{"formula": "Fe2InSi", "sg": "P4/mmm", "case": "(110)-layered antiferromagnetic order", "xc": "hybrid DFT (HSE06)", "computed band-gap energy [eV]": 0.00}
{"formula": "ZnSnCl6", "sg": "P-3", "xc": "vdW-DF-C09", "computed band-gap energy [eV]": 1.26}
{"formula": "FeCoPdNi", "sg": "P2/m", "xc": "WC", "computed band-gap energy [eV]": 0.00}
{"formula": "Sc4IrPt2Zn", "sg": "R-3m", "xc": "DFT-PBEsol", "computed band-gap energy [eV]": 0.00}
{"formula": "Sr3Ta2O8", "sg": "R-3m", "case": "-2% axial strain in the [1-100] direction", "xc": "HSE06@PBE", "remark": "doubtful: the cells may differ in a second way, such as a distortion that only some of them made, so their differences needn't come from the stated change", "computed band-gap energy [eV]": 5.73}
{"formula": "SrCo4P3", "sg": "P4/mmm", "case": "same cell size and shape as SrRh4P3", "xc": "HSEsol", "computed band-gap energy [eV]": 0.00}
{"formula": "MgCd6ZnS8", "sg": "P-42m", "case": "at p = 1 GPa", "xc": "LC-ωPBE", "computed band-gap energy [eV]": 7.53}
{"formula": "FeNi2S4", "sg": "C2/m", "case": "on the lattice of FeV2S4", "xc": "DFT-PBEsol", "computed band-gap energy [eV]": 0.00}
{"formula": "Fe3Co2Ni", "sg": "C2/m", "case": "at p = 9 GPa", "xc": "HSE12s", "computed band-gap energy [eV]": 0.00}
{"formula": "SiO2 (silica)", "sg": "P6222", "case": "+1.6% strain along the [0001] axis, no transverse cell relaxation", "xc": "GLLB-SC", "computed band-gap energy [eV]": 9.69, "lab value": "unstrained SiO2 (amorphous): band gap = 8.9 eV (approximate)"}
{"formula": "TiCo2Si6", "sg": "P-3m1", "xc": "vdW-DF-C09", "computed band-gap energy [eV]": 0.00}
{"formula": "ZrP2O6H2", "sg": "P-3m1", "case": "+1.6% equibiaxial strain in (0001), other strain components zero", "xc": "DFT (r2SCAN)", "computed band-gap energy [eV]": 4.72}
{"formula": "HfZrPt2AlBi", "sg": "I-4", "xc": "revPBE0", "computed band-gap energy [eV]": 1.86}
{"formula": "InAl6As3Sb4", "sg": "R3m", "case": "on the lattice of InGa6As3Sb4", "xc": "MGGAC", "computed band-gap energy [eV]": 1.02}
{"formula": "PNO", "sg": "Cc", "xc": "DD-r²SCANH", "computed band-gap energy [eV]": 8.51}
{"formula": "Rh2NiCuAl4", "sg": "Amm2", "xc": "hybrid DFT (HSE06)", "computed band-gap energy [eV]": 0.00}
{"formula": "CrAl12", "sg": "Im-3", "xc": "hybrid DFT (HSE06)", "computed band-gap energy [eV]": 0.00}
{"formula": "Ga4Si2TeSe", "sg": "I-4", "case": "at p = 1 GPa", "xc": "HSE12", "computed band-gap energy [eV]": 1.54}
{"formula": "Sc3Hf3MnTeSe", "sg": "P-6", "case": "spins ferromagnetic", "xc": "hybrid DFT (HSE06)", "computed band-gap energy [eV]": 0.00}
{"formula": "Sc4Sb2GeP", "sg": "P-3m1", "xc": "DFT (r2SCAN)", "computed band-gap energy [eV]": 0.00}
{"formula": "NaAlAg2Cl6", "sg": "R3", "case": "at 6 GPa", "xc": "DFT (r2SCAN)", "remark": "doubtful", "computed band-gap energy [eV]": 3.99}
{"formula": "Li2O8IBr", "sg": "I-4m2", "xc": "DFT (r2SCAN)", "computed band-gap energy [eV]": 3.09}
{"formula": "C6H3I3", "sg": "P212121", "xc": "r²SCAN+D3(BJ)", "computed band-gap energy [eV]": 3.20}
{"formula": "VCu3", "sg": "Pm-3m", "xc": "LDA (VWN)", "computed band-gap energy [eV]": 0.00}
{"formula": "TiPt2CoGe2", "sg": "P-6m2", "xc": "hybrid DFT (HSE06)", "computed band-gap energy [eV]": 0.00}
{"formula": "Fe3Ni", "sg": "P2/m", "case": "-1% axial strain in the [100] direction", "xc": "DFT-PBEsol", "computed band-gap energy [eV]": 0.00}
{"formula": "C4H6O2S2", "sg": "P-1", "case": "at p = 6 GPa", "xc": "HSE06+D3", "computed band-gap energy [eV]": 3.64}
{"formula": "Lu4InGaN2", "sg": "P-6m2", "xc": "hybrid DFT (HSE06)", "computed band-gap energy [eV]": 0.00}
{"formula": "WMn2Zn", "sg": "P4/mmm", "xc": "DFT (LDA)", "computed band-gap energy [eV]": 0.00}
{"formula": "CaPd3Si2", "sg": "P6/mmm", "xc": "rMS-RPBEl", "computed band-gap energy [eV]": 0.00}
{"formula": "Ge3S2Te4", "sg": "P3m1", "case": "+1% equibiaxial strain in (0001), other strain components zero", "xc": "r²SCAN+rVV10", "computed band-gap energy [eV]": 0.00}
{"formula": "BaCu2S2", "sg": "I4/mmm", "case": "+1.5% uniaxial strain along [110]", "xc": "DFT (r2SCAN)", "computed band-gap energy [eV]": 0.73, "lab value": "unstrained BaCu2S2 (α, Pnma): band gap = 2.3 eV"}